PBEsol gives copper chromium diselenide (R3m, No. 160) a net moment of 0.75 μB per atom.
PBEsol gives the (100) surface of RuCo6 (C2/m) (7.8 Å film) a net moment of 1.42 μB per atom.
PBEsol predicts that FeCo2Ni4 (R-3m, No. 166) has a net moment of 1.18 μB per atom.
WC predicts that a sheet of SbVTe2Se2 has a net moment of 0.17 μB per atom.
PBEsol gives a thin (100)-oriented layer of TiNbO4 (approximately 10 Å in thickness, {110}-oriented in the parent tetragonal frame, selenium in place of the outermost oxygen) a net moment of 0.07 μB per atom.
PBE gives a thin (001)-oriented layer of gadolinium nitride (approximately 10 Å thick) a net moment of 3.50 μB per atom.
PBEsol predicts that β-manganese monoboride(001) surface (6.1-Å-thick slab) has a net moment of 0.79 μB per atom.
PBE gives MnBiFe2O6 (R3, No. 146) (remark: not the ground state) a net moment of 0.94 μB per atom.